Crystal, Space group, System, Theory, Remark, Result
monoclinic (P21/c) ZrO2, -, "clamped to the polar phase's (111) plane at +3% biaxial strain, in its own lowest orientation", HSE06 on r2SCAN+rVV10 geometries, not checked against measurements, "highest occupied level relative to that of the polar Pca2_1 film, aligned at the anions -0.19 eV; ΔEC relative to the polar Pca21 film (aligned at the anions) -0.20 eV"
F-terminated β-Ga2O3(010) (11.6 F/nm²), -, "reaction Ga* + F* + Hacnac(g) → Ga(acnac)* + HF(g) (acnac = 4-iminopent-2-en-2-olate) at a top Ga atom (originally bonded to 3 F and 2 O), 1.37 nm² slab cell", ωB97M-V//r2SCAN+rVV10, "not checked against measurements; the surface is metastable, as it has a lower form", energy of reaction for ligand uptake -1.40 eV
"post-reactive complex for TaI5 + Al(C2H5)3 → Ta(C2H5)I4 + Al(C2H5)2I (ligand exchange, gas phase)", -, singlet spin state, PW6B95-D3(BJ)//ωB97X-D3(BJ), not checked against measurements, ΔH(298 K) relative to separated reactants -125.8 kJ/mol
protolytic cleavage of a ligand from WCl6 by (CH3)2NNH2 yielding W(CH3N(CH3)NH)Cl5 and HCl in the gas phase, -, -, transition-state theory with Eckart tunneling on PW6B95-D3(BJ)//ωB97X-D3(BJ), the same calculation in ωB97M-V missed its lab check on rates, "log10 rate constant (cm3 molecule-1 s-1, 100 °C, high-P limit) -24.4; log10 rate constant (cm3 molecule-1 s-1, 200 °C, high-P limit) -22.6; log10 rate constant (cm3 molecule-1 s-1, 300 °C, high-P limit) -21.3; log10 rate constant (cm3 molecule-1 s-1, 400 °C, high-P limit) -20.4"
gas-phase silyl group transfer between SiBr4 and Si2H6 producing SiH3SiBr3 and SiH3Br, -, -, ωB97X-D3(BJ), -, "reaction entropy ΔSr (298 K, 1 bar) 18.0 J/(mol K); ΔZPE_rxn 2.5 kJ/mol"
process BHI(g) + e⁻ → BI(g) + H⁺(g) + 2e⁻, -, -, ωB97M-V//ωB97X-D3(BJ), not checked against measurements, thermochemical onset at 0 K 16.30 eV
an O vacancy in a stack of amorphous HfO2 between Pt(111) electrodes, -, "7.5 Å from the electrode's outer plane at interface 1, in the amorphous HfO2, at a site bonded to 4 Hf, 9.9×10¹³ per cm²", LAK, one site in one model; the defect moves or rebonds away from this site; includes another atom's leaving its site; includes a wider rearrangement of the stack; a lone defect's would differ; run without spin; not checked against measurements, "formation energy at the metal gate Fermi level, chemical potential from O2 molecules 2.86 eV; ΔE(O at this site → O interstitial inside the metal electrode), negative if downhill 3.82 eV"
amorphous In-Ga-Zn oxide (In:Ga:Zn = 1:1:2), -, "12 O atoms (those within 4 Å of the defect) at an O vacancy (charge 0; the missing O was bonded to 1 In, 1 Ga and 2 Zn; nearest metals Ga at 1.7 Å, Zn at 1.7 Å, In at 1.8 Å, Zn at 2.3 Å and In at 3.4 Å)", DFT (r2SCAN), not checked against measurements; a learned potential made the glass, site-averaged initial-state O 1s CLBE shift relative to the same sites without the defect 0.02 eV
amorphous In-Ga-Zn oxide (In:Ga:Zn = 2:2:1), -, "In atom (bonded to 6 O at 2.11 to 2.34 Å), defect-free, quenched sample 7", DFT (r2SCAN), "such values missed their lab check, which had only other elements; a learned potential made the glass", ¹¹⁵In quadrupolar coupling constant C_Q 146 MHz; asymmetry ηQ of the quadrupole coupling tensor 0.49
Ge(100)-(2×1):H with one H per dimer atom, -, "reaction PCl3 → PCl2* + Cl*, surface cell area 1.28 nm², p = 10 Pa", transition-state theory on HSE06-D3(BJ)//r2SCAN+rVV10, "r2SCAN+rVV10 missed its lab check on sticking probabilities; a lower path may exist; a structure isn't fully relaxed; other bonds change too; the product can fall back, so it assumes a further step that takes 1 s; the saddle may be that of another motion; with estimated vibrations", "log10(r_net / s⁻¹) per site at 150 °C, competing reactions neglected -22.7; log10(r_net / s⁻¹) per site at 250 °C, competing reactions neglected -18.2; log10(r_net / s⁻¹) per site at 350 °C, competing reactions neglected -15.2; log10(r_net / s⁻¹) per site at 450 °C, competing reactions neglected -13.1"
clean Si(001)-2×1 with +3.0% in-plane biaxial strain, -, "reaction SiH2Cl2(g) → SiH2Cl* + Cl* (dissociative adsorption; the two halves go to facing atoms of two dimer rows) at whichever two nearby dimer atoms give the lowest path (bare Si and bare Si), in-plane supercell area 2.51 nm²", rev-vdW-DF2//r2SCAN+rVV10, r2SCAN+rVV10 missed its lab check on barriers; a bare dimer is flat rather than buckled in some state; a barrierless path may exist; on this stretched face a flat dimer may be lower, "ΔE‡ measured from the infinitely separated reactants -0.37 eV; Eb,rev from an intermediate state 1.57 eV"
"In2O3:Mo (Ia-3, 6.25% of In sites, [Mo] = 1.9×10²¹ cm⁻³)", -, "periodic supercell, dopant charge state q = 0, site next to 6 O, undoped r2SCAN cell parameters, site point group -3, SOC not included", LAK on r2SCAN geometries, "the same calculation in HSE06 missed its lab check; another form is close in energy, and other methods may prefer it; dopant states pin the Fermi level, so the carrier count is an estimate", "Burstein–Moss shift ΔEBM (undoped host, rigid bands, same electron concentration) 0.358 eV; electron effective mass from the plasma frequency (undoped host, rigid bands, same n) 0.267 m₀; unscreened ħω_p (undoped host, rigid bands, same electron concentration) 0.770 eV"
CH2C(CH2)O_ads on iridium (111), -, -, r2SCAN+rVV10//rev-vdW-DF2, the same calculation in rev-vdW-DF2 missed its lab check, "formation energy taking CH4(g), H2O(g) and H2(g) as reference states 2.22 eV"
the aqueous cleavage of the Si-O bond of Si(OH)2F-OSiH3 (a cluster model of SiO2) by water (helped by acetic acid), -, "3 further explicit waters, etchant at 1 mol/L, associative path", ωB97M-V/C-PCM//B3LYP-D4, "this method missed its lab check; in ωB97M-V/SMD it lies below a neighboring minimum, so is no barrier from that side", Gibbs free energy of TS3 (H transfer) relative to the separated reactants at 25 °C 58.0 kJ/mol
non-crystalline In-Ga oxide of metal composition In:Ga = 1:2, -, "O atom (bonded to 3 Ga; 3.00 Å from the defect) at an O vacancy holding one H (charge +1; as H on metal; the missing O was bonded to 1 In and 2 Ga; nearest metals Ga at 1.9 Å, Ga at 2.0 Å, In at 2.3 Å, In at 3.3 Å and Ga at 3.5 Å)", HSE06 on r2SCAN geometries, such values missed their lab check; a learned potential made the glass, nuclear quadrupole coupling constant C_Q of ¹⁷O 6.76 MHz
ZnInGaO4 (indium gallium zinc oxide), "R3m, rhombohedral", "P_{O} defect, ordered crystal model, O site in a 3 Ga/1 Zn coordination shell, defect charge q = -1, N_def = 1×10^20 cm^-3, phonon-electron scattering omitted", PBEsol (partly with r2SCAN force constants) + T-matrix and Boltzmann transport, "the same calculation in r2SCAN missed its lab check on dopants that give free carriers; the real, disordered material conducts heat much less well", mean inverse phonon lifetime at 0.5 THz from the defect mass difference alone 0.00028 ns⁻¹; mean inverse phonon lifetime at 1 THz from the defect mass difference alone 0.0044 ns⁻¹; mean inverse phonon lifetime at 1.5 THz from the defect mass difference alone 0.023 ns⁻¹; mean inverse phonon lifetime at 2 THz from the defect mass difference alone 0.063 ns⁻¹; mean inverse phonon lifetime at 3 THz from the defect mass difference alone 0.23 ns⁻¹; mean inverse phonon lifetime at 4 THz from the defect mass difference alone 1.5 ns⁻¹